Ag2HgSiS4 in Pmn21 by HSE12s -> theoretical E_gap 1.82 eV
Ga3SiCP3 in Pm, no. 6 by r²SCAN -> theoretical E_gap 0.47 eV
MnGa12 in Im-3, (001) surface, 7.5 Å film by r²SCAN -> theoretical E_gap 0.00 eV
BaBiBO4(001) slab in C2/m, no. 12, 12.8 Å thick film by HSE -> theoretical E_gap 4.68 eV
Ba2AuSi in R3m, no. 160 by HSE -> theoretical E_gap 0.00 eV
Ti2VPd in Ama2, no. 40 by r2SCAN+SOC -> theoretical E_gap 0.00 eV
Cs2SrSnGeSe4 in Cm, no. 8 by DFT-LDA -> theoretical E_gap 0.82 eV
TaNb9 in P4/mmm, (110) surface, 4.6 Å film by HSE12s -> theoretical E_gap 0.00 eV